DFT results

Ba<sub>4</sub>BiSe<sub>2</sub> (space group I4<sub>1</sub>/amd, tetragonal), Zr<sub>Ba</sub>, substituted fraction x = 1/16 by WC (remark: doubtful: it includes the strain energy of another functional's geometry) -> substitution energy E<sub>sub</sub> 3.2 eV
pyrite-type PbO<sub>2</sub>, C<sub>O</sub>, substituted fraction x = 1/16 by MACE-MPA-0 (machine-learned potential) -> substitution energy E<sub>sub</sub> 2.3 eV
TiN<sub>3</sub>Cl<sub>3</sub> (space group P-1, triclinic), Te<sub>Cl</sub> (site 2 of 3), substituted fraction x = 1/12 by HSE06+D3(BJ) -> substitution energy E<sub>sub</sub> 3.1 eV
Ti<sub>2</sub>MoPd (space group P4/mmm, tetragonal), Cr<sub>Mo</sub>, substituted fraction x = 1/8 by PBEsol -> substitution energy E<sub>sub</sub> 0.4 eV
Ru<sub>2</sub>GaB (space group P2<sub>1</sub>/m, monoclinic), Zn<sub>Ga</sub>, substituted fraction x = 1/8 by r2SCAN -> substitution energy E<sub>sub</sub> 0.4 eV
In<sub>2</sub>GaAs<sub>2</sub>Sb (space group I-4m2, tetragonal), Pb<sub>In</sub>, substituted fraction x = 1/10 by r2SCAN -> substitution energy E<sub>sub</sub> 1.3 eV
Ca<sub>3</sub>Pt<sub>7</sub>Zn<sub>2</sub> (space group C2/m, monoclinic), Cd<sub>Zn</sub>, substituted fraction x = 1/6 by r2SCAN+D3(BJ)-ATM -> substitution energy E<sub>sub</sub> 0.8 eV
SrNiAl<sub>2</sub> (space group R-3m, rhombohedral), Pb<sub>Al</sub>, substituted fraction x = 1/16 by PBEsol -> substitution energy E<sub>sub</sub> 0.3 eV
In7GaSe4S4 (space group P3m1), I substituting for S (site 2 of 4), 1 in 12 by rVV10 -> substitution energy E<sub>sub</sub> 1.1 eV
CrAg<sub>3</sub>S<sub>4</sub> (space group I-42m, tetragonal), As<sub>S</sub>, substituted fraction x = 1/16 by vdW-DF-C09 (remark: doubtful: it includes the strain energy of another functional's geometry) -> substitution energy E<sub>sub</sub> 1.7 eV
KGeCl3 (space group P21/m), Ga substituting for Ge, 1 in 6 by r2SCAN -> substitution energy E<sub>sub</sub> 0.1 eV
BiAlO<sub>3</sub> (space group P4mm, tetragonal), Hg<sub>Al</sub>, substituted fraction x = 1/8 by PBEsol -> substitution energy E<sub>sub</sub> 8.6 eV
SC16 GaAs, P<sub>Ga</sub>, substituted fraction x = 1/16 by HSE06 (remark: doubtful: it includes the strain energy of another functional's geometry) -> substitution energy E<sub>sub</sub> 1.7 eV
CaZrSi2O7 (space group C2), Ge substituting for Si, 1 in 6 by vdW-DF3-opt2 (remark: doubtful: it includes the strain energy of another functional's geometry) -> substitution energy E<sub>sub</sub> 3.7 eV
NaRuBi<sub>2</sub>O<sub>6</sub> (space group R3, rhombohedral), S<sub>O</sub> (3-fold site), substituted fraction x = 1/18 by HSE06 (remark: doubtful: it includes the strain energy of another functional's geometry) -> substitution energy E<sub>sub</sub> 1.9 eV
TcSi (space group P2<sub>1</sub>3, cubic), Pb<sub>Si</sub>, substituted fraction x = 1/16 by r2SCAN+SOC (remark: doubtful: it includes the strain energy of another functional's geometry) -> substitution energy E<sub>sub</sub> 3.7 eV
CuCNS (space group P6<sub>3</sub>mc, hexagonal), I<sub>S</sub>, substituted fraction x = 1/8 by LDA (remark: doubtful: it includes the strain energy of another functional's geometry) -> substitution energy E<sub>sub</sub> 2.5 eV
orthorhombic perovskite LaGaO<sub>3</sub>, Pr<sub>La</sub>, substituted fraction x = 1/8 by r2SCAN (remark: doubtful: it includes the strain energy of another functional's geometry) -> substitution energy E<sub>sub</sub> 0.0 eV
Ba<sub>2</sub>MgO<sub>3</sub> (space group C2/c, monoclinic), As<sub>O</sub> (site 1 of 4), substituted fraction x = 1/12 by MACE-MPA-0 (machine-learned potential) -> substitution energy E<sub>sub</sub> 5.4 eV
Cd<sub>3</sub>Zn<sub>5</sub>Te<sub>8</sub> (space group Pmm2, orthorhombic), I<sub>Te</sub> (site 5 of 6), substituted fraction x = 1/16 by r2SCAN+D3(BJ)-ATM (remark: doubtful) -> substitution energy E<sub>sub</sub> 0.9 eV
ZrTiSe<sub>4</sub> (space group P2/m, monoclinic), Sb<sub>Ti</sub>, substituted fraction x = 1/4 by PET-OMAD-S (machine-learned potential) (remark: doubtful: it includes the strain energy of another functional's geometry) -> substitution energy E<sub>sub</sub> 3.0 eV
Ba<sub>6</sub>PtSb<sub>2</sub> (space group P31m, trigonal), Pb<sub>Sb</sub>, substituted fraction x = 1/6 by HSE06 (remark: doubtful: it includes the strain energy of another functional's geometry) -> substitution energy E<sub>sub</sub> 1.0 eV
TiCuAl (space group I4mm), Zn substituting for Cu, 1 in 9 by r2SCAN -> substitution energy E<sub>sub</sub> 0.1 eV
Ag<sub>3</sub>PSe<sub>4</sub> (space group Pmn2<sub>1</sub>, orthorhombic), Au<sub>Ag</sub> (site 2 of 2), substituted fraction x = 1/12 by PBEsol -> substitution energy E<sub>sub</sub> 0.3 eV
TiAl2 (space group I41/amd), Zr substituting for Ti, 1 in 8 by PET-OMat-S (machine-learned potential) -> substitution energy E<sub>sub</sub> -0.1 eV
MgY<sub>2</sub>Rh<sub>4</sub>P<sub>3</sub> (space group C222, orthorhombic), Lu<sub>Y</sub>, substituted fraction x = 1/6 by rev-vdW-DF2 (remark: doubtful: it includes the strain energy of another functional's geometry) -> substitution energy E<sub>sub</sub> 0.3 eV
Y2CuNi3Ge4 (space group P-4m2), Pb substituting for Ge (site 2 of 3), 1 in 12 by PET-MAD-S 1.6 (machine-learned potential) -> substitution energy E<sub>sub</sub> 1.7 eV
NaCl-type GaTe, In<sub>Ga</sub>, substituted fraction x = 1/27 by r2SCAN+SOC (remark: doubtful: it includes the strain energy of another functional's geometry) -> substitution energy E<sub>sub</sub> -0.3 eV
MgAuZn<sub>2</sub> (space group I4/mmm, tetragonal), Cd<sub>Zn</sub>, substituted fraction x = 1/16 by TM (remark: doubtful: it includes the strain energy of another functional's geometry) -> substitution energy E<sub>sub</sub> 0.2 eV
K3AuSn4 (space group Pmmn), Bi substituting for Sn (site 2 of 2), 1 in 16 by PBEsol -> substitution energy E<sub>sub</sub> 0.1 eV
stannite Cu<sub>2</sub>CdGeSe<sub>4</sub> (space group I-42m, tetragonal), N<sub>Se</sub>, substituted fraction x = 1/16 by r2SCAN+SOC (remark: doubtful: it includes the strain energy of another functional's geometry) -> substitution energy E<sub>sub</sub> 2.1 eV
BaPtGa<sub>3</sub> (space group C2/c, monoclinic), Cd<sub>Ga</sub> (5-fold site), substituted fraction x = 1/18 by PBEsol -> substitution energy E<sub>sub</sub> 0.7 eV